DFT results

initially bare monoclinic HfO2(-111), then modified (O replaced by 2 Br: 3.1 per nm²), recoil ejection of Br from the surface, outward normal impulse on an outermost bromine atom bound to 1 surface hafnium atom, recoil energy 4.961 eV, one trajectory in a 1.31 nm² simulation cell at 0 K; r²SCAN molecular dynamics (remark: the fragment may still share charge with the slab where its flight was stopped); magnetisation integrated within the Br's atomic spheres at t = 15.94 fs: 0.00 μ_B; magnetisation integrated within the Br's atomic spheres at t = 33.5 fs: 0.00 μ_B; magnetisation integrated within the Br's atomic spheres at t = 51.5 fs: 0.00 μ_B; magnetisation integrated within the Br's atomic spheres at t = 72.5 fs: 0.00 μ_B; magnetisation integrated within the Br's atomic spheres at t = 93.49 fs: 0.00 μ_B